- β-Si3N4(0001) with 6.0 NH2 and 6.0 NH per nm², reaction N-SiH2Me* + NH3 → N-SiHMe(NH2)* + H2 (co-reactant's ligand exchange; following N-H* + SiH3Me → N-SiH2Me* + H2; the grafted Si is bonded to one NH of the surface), 1.50 nm² cell: r2SCAN+rVV10 highest occupied level of the slab relative to the vacuum level before the reaction -4.44 eV, energy of the slab's lowest unoccupied state relative to the vacuum level before reaction -0.59 eV, change in outward dipole moment per cell from the initial surface to the transition state -0.47 e Å
- amorphous InGaZnO4 with a surface OH density of 6.9 nm⁻², reaction O-H* + GaEt3 → O-GaEt2* + C2H6 (first ligand exchange), cell area 1.16 nm²: r2SCAN+rVV10 (remark: one patch of a glass that a learned potential made) highest occupied level of the slab relative to the vacuum level before the reaction -5.87 eV, energy of the slab's lowest unoccupied state relative to the vacuum level before reaction -4.00 eV, change in outward dipole moment per cell from the initial surface to the transition state 0.06 e Å
- hydroxylated α-cristobalite SiO2(101) (single silanols, 4.9 OH/nm²), reaction O-WF5* + tBuOH → O-WF4(OtBu)* + HF (co-reactant's ligand exchange; following O-H* + WF6 → O-WF5* + HF; the grafted W is bonded to one O of the surface), cell area 1.63 nm²: r2SCAN+rVV10 E_HOMO − E_vac of the slab after the reaction step with any gaseous product removed -8.09 eV, E_LUMO of the reacted slab vs. vacuum (any gas-phase product removed) -4.22 eV, outward dipole moment change Δμ per cell after the reaction step, relative to the surface before it, excluding any gas-phase product 0.30 e Å
- Si(110), with one H on each top Si atom, etch step (*Si)(*SiH)SiBr2 + HBr(g) → (*Si)SiBr3 + *SiH2 (HBr breaking the Si-Si chain bond; once the site has reacted with 1 HBr), 1.25 nm² cell: r2SCAN+rVV10 (remark: its k-points omit Γ, so the gap may be too wide) highest occupied level of the slab relative to the vacuum level before reaction -5.57 eV, slab LUMO energy vs. vacuum before the reaction step -3.58 eV
- hydroxylated α-phase Al2O3(0001) at 15.3 bridging OH per nm², reaction O-H* + TaF5 → O-TaF4* + HF (first ligand exchange), cell area 1.37 nm²: r2SCAN+rVV10 highest occupied level of the slab relative to the vacuum level before the reaction -5.57 eV, energy of the slab's lowest unoccupied state relative to the vacuum level before reaction -0.59 eV, change in outward dipole moment per cell from the initial surface to the transition state -1.21 e Å
- (2×1)-reconstructed Si(001) slab with the remaining surface sites capped by Cl atoms, reaction F* + H* → HF(g) (recombinative desorption) at the two atoms of one dimer (Ge-F and Ge-H), cell area 2.36 nm²: r2SCAN+rVV10 (remark: its k-points omit Γ, so the gap may be too wide) highest occupied level of the slab relative to the vacuum level before the reaction -6.39 eV, energy of the slab's lowest unoccupied state relative to the vacuum level before reaction -4.54 eV, E_HOMO − E_vac of the slab after the reaction step with any gaseous product removed -6.20 eV